DFT results

HSE06 predicts that the (100) surface of MgPt5Ag2 [I4/mmm] (5.9 Å film) (remark: doubtful: it includes the strain energy of another functional's geometry) has a surface energy of 1.64 J/m².
PBEsol gives V substituting for Mo in Nb3MoRu [C2/c] (1 in 6) a substitution energy of 0.13 eV.
HSE12s gives a substitutional Hf impurity at the Mo site in WMoSi2 [P4mm] (1 of 8 replaced) a density of states within about 0.4 eV of the Fermi level of 0.272 states/eV per atom.
PET-OMat-S (machine-learned potential) gives Nb4Cr2RuPd [Pm] a volume of 15.8 Å³ per atom.